Calculated properties

compound; symmetry; system; functional; remark; result
reaction Ru(chd)(CO)3* + O* → Ru(chd)(CO)2* + CO2* on Ru(10-15) precovered with 5.9 O per nm²; -; 1.69 nm² cell, chd: 1,3-cyclohexadiene; optB88-vdW//rev-vdW-DF2; "the same calculation in rev-vdW-DF2 missed its lab check on clean surfaces' barriers; the barrier may be far too high, as the path may not begin at the reactant's lowest pose; the layer rearranges into a higher form than its reference, and a lower one may exist; the search may have missed a lower arrangement of the layer; the clean surface was searched harder than the layer; it binds differently on the clean surface; the clean surface's cell may differ in width; the clean surface's value is doubtful"; ΔE_TS relative to the clean surface (gas-phase reference for both) 2.55 eV
N diffusion into the Co/Si-terminated CoSi(100) surface; -; 1.3 N atoms/nm², from its most stable site up to 2.15 Å deep to that 2.15 to 4.3 Å deep; RPBE on rescaled rev-vdW-DF2 geometries; "not checked against measurements; a lower route may have been missed"; overall activation barrier E_a (not ZPE-corrected) 1.64 eV
product complex of the gas-phase abstraction Cu(acac)2 + NH2 → Cu(CH3C(O)CHC(CH2)O)(acac) + NH3; -; "triplet; acac: acetylacetonate"; ωB97X-D3(BJ); -; "C-H bond length (bond that breaks during the reaction) 5.44 angstrom; Mayer bond order of the C–H bond broken in the reaction 0.00; separation of the nitrogen and hydrogen atoms between which the reaction forms a bond 1.01 angstrom; Mayer bond order (MBO) of the N–H bond created during the reaction 0.99"
the aqueous cleavage of the Sn-O bond of Sn(OH)3-OSn(OH)2CH3 (a cluster model of a tin-oxo resist) by HCl; -; 3 further explicit waters, etchant at 1 mol/L, its parts already together, a path on which the metal first binds the new group; LC-ωPBE-D3(BJ)/SMD//B3LYP-D4; "this method missed its lab check; the change with temperature is unreliable; the metal has fewer neighbors than in many solids, so may react far more easily than its film; the metal may hold too few waters; ωB97M-V's barriers on metals are below measured ones; forms with a further bridge, which can be much lower, were left out"; decadic logarithm of the Eyring–Polanyi rate per bond in s⁻¹ at 80 °C with the pre-formed etchant complex at 1 mol dm⁻³ 7.7
silicon–fluorine bond scission in Si(OH)3-F on reaction with OH⁻ under aqueous conditions; -; 4 further explicit waters, etchant at 1 mol/L, an alternative to the lowest path found, associative path; ωB97M-V/SMD//B3LYP-D4; this method missed its lab check; largest free energy barrier at 25 °C measured from the reactants or any preceding minimum 52.8 kJ mol⁻¹
ZnSe (F-43m) with Cu on 3.12% of the Zn sites (6.9×10²⁰ cm⁻³); -; periodic array of neutral dopants, at the undoped r2SCAN lattice, no spin-orbit coupling; r2SCAN; "not checked against measurements; its carriers are neither clearly free nor bound; the valence band edge is ill-defined"; "calculated mean energy of the minority-spin Cu d level in the gap (above the valence band edge) 0.060 eV; calculated bottom of the minority-spin Cu d level in the gap (above the valence band edge) -0.31 eV; calculated top of the minority-spin Cu d level in the gap (above the valence band edge) 0.230 eV; filling of the minority-spin Cu d level in the gap 73 %; share on Cu of the minority-spin Cu d level in the gap 43 %"
diamond cubic Si; -; pair made of substitutional Zn and a C interstitial defect, net spin 0 μB at charge 0 and 1 μB at charge -1, in a metastable form at charge -1; DD-r2SCAN; "it has rearranged away from the named sites; the same atoms are lower as another defect; such values missed their lab check"; "E(q = 0, R_eq of q = -1) − E(q = 0, R_eq of q = 0) 0.10 eV; dimensionless Huang–Rhys coupling constant S for the defect relaxing in charge state 0 from its charge -1 geometry 9.1; effective phonon frequency ħΩ for charge state 0 in the 0/-1 configuration coordinate diagram 11 meV; E(q = -1, R_eq of q = 0) − E(q = -1, R_eq of q = -1) 0.10 eV; dimensionless Huang–Rhys coupling constant S for the defect relaxing in charge state -1 from its charge 0 geometry 8.9; effective phonon frequency ħΩ for charge state -1 in the 0/-1 configuration coordinate diagram 12 meV"
diamond-cubic Ge; Fd-3m; Sb on Ge's site next to Si on Ge's site, at the measured lattice, charge +1, C3v symmetry, local vibrational mode: the highest of 2, 2-fold degenerate; r2SCAN; -; "mode kinetic energy fraction on the defect Si 0.80; maximum kinetic energy distribution (KED) fraction among the 3 germanium atoms 2.40 Å from the defect's silicon 0.07; squared amplitude of the normalized mass-weighted eigenvector on a Ge atom 2.40 Å from the defect Si, 2nd largest of 3 such values 0.06; kinetic energy fraction of the mode localised on the 3rd largest contributor of the 3 Ge neighbours at 2.40 Å from the defect Si 0.06"
bare Co(0001) surface; -; "surface Co atom (bonded to H and 9 Co; level with the adsorbate-free surface's top heavy atom; one of 3 alike) beside the adsorbed product of the step SiHMe3 → SiMe3* + H*, coverage 1.19 per nm²"; r2SCAN ΔSCF on r2SCAN+rVV10 geometries; "its lab check passed, but had no case like this; its calibration, in a metal, may not carry over; the product may have lower forms; about the mean of a spin-split line"; BE(Co 2p3/2) relative to the Fermi edge with single-line experimental calibration 778.33 eV
SiMe3(NMe2) adsorbed on fluorinated α-Al2O3(0001), with 5.1 terminal F and 5.1 bridging F per nm²; -; coverage 0.73 per nm², intact; r2SCAN+rVV10; a bond of the surface opens; "length of the shortest adsorbate-to-surface N-Al bond 1.98 angstrom; largest Δr(Si–N) upon adsorption 0.150 angstrom; largest Δr(C–N) upon adsorption 0.054 angstrom; largest Δr(Si–C) upon adsorption -0.023 angstrom"
hexagonal GaN; -; pair made of In incorporated on the Ga sublattice and a H interstitial defect, net spin 1 μB at charge 0 and 0 μB at charge -1, in a metastable form at charge 0; r2SCAN; "one charge is never the lowest (negative U); the pair isn't bound at some charges; this method missed its lab check"; "charge-state transition level (-/0) referenced to the VBM 1.39 eV; charge-state transition level (-/0) under the CBM 0.98 eV"
Ca-segregated Mo(001)/TiN(001) coincidence interface; -; one solute atom per 0.79 nm², matched at 8:9 surface cells, rotated by 45°, TiN strained by -0.7% and -0.7%; r2SCAN; "not checked against measurements; an idealized interface, with no sites tried inside the TiN"; surface segregation energy E_seg^surf relative to substitution in bulk Mo, solute on the Mo fracture surface (negative if bound) -4.68 eV
aqueous conversion of [Cu(C7H6N2)(H2O)5]²⁺ (octahedral, doublet, ligand bound by 1 ring N, protonated at ring N) to [Cu(C7H6N2)(H2O)4]²⁺ (square pyramidal, doublet, ligand bound by 1 ring N, protonated at ring N); -; "balanced by liquid water; ligand, in any protonation state: benzimidazole"; ωB97M-V/SMD//B3LYP-D4 with no outer waters; not checked against measurements; ΔG°(25 °C) 3.1 kJ mol⁻¹
gas-phase abstraction reaction Ru(C4H6)(PhEt) + F → Ru(cyclo[C(CHCH3)CHCHCHCHCH])(CH2CHCHCH2) + HF; -; PhEt: ethylbenzene; transition-state theory with Eckart tunneling on PBE0-D3(BJ)//ωB97X-D3(BJ); "not checked against measurements; in ωB97M-V at 300 °C it's limited by collisions, so only an upper bound; overstated, as the saddle lies below the reactants"; "log₁₀ of the second-order rate constant (cm³ molecule⁻¹ s⁻¹) in the infinite-pressure limit at 100 °C -9.3; log₁₀ of the second-order rate constant (cm³ molecule⁻¹ s⁻¹) in the infinite-pressure limit at 200 °C -9.2; log₁₀ of the second-order rate constant (cm³ molecule⁻¹ s⁻¹) in the infinite-pressure limit at 300 °C -9.2; log₁₀ of the second-order rate constant (cm³ molecule⁻¹ s⁻¹) in the infinite-pressure limit at 400 °C -9.2"
pristine (110) surface of rutile TiO2; -; ordered monolayer of the thiol C2H6S (R-SH → RS* + H*, R = ethyl, H* on a surface anion); r2SCAN+rVV10 on rev-vdW-DF2 geometries; "not checked against measurements; sensitive to the slab's thickness; a small difference, which magnifies errors; at one density or more, not every molecule is bonded to the surface; at one density or more, protons moved, so the layer isn't quite the equation's product"; ΔE_rxn per additional molecule for a coverage change from 3.49 to 5.23 nm⁻² (exothermic if negative) -0.2 eV
polar o-phase of ZrO2 (Pca2₁); -; (011) film at -2% biaxial strain, uniform polarization reversal with oxygen crossing the cation planes, through Pbcm; HSE06 on r2SCAN+rVV10 geometries; -; calculated band gap (at the transition state) 5.67 eV